Calculated properties

Within HSE, Cu2 F7 Li3 in Cmc21, #36 is found to have a sizes of the largest moments within atomic spheres (Cu) of 0.82 μB.
MnAmTeO6 in C2/c was studied in HSE, where its sizes of the largest moments within atomic spheres (Am) equals 5.41 μB and its sizes of the largest moments within atomic spheres (Mn) equals 3.37 μB.
C20H12CuN2O4 in P21/c was studied in HSE, where its sizes of the largest moments within atomic spheres (Cu) equals 0.71 μB.
Within HSE, LiCoAlF6 in P42nm is found to have a sizes of the largest moments within atomic spheres (Co) of 2.66 μB.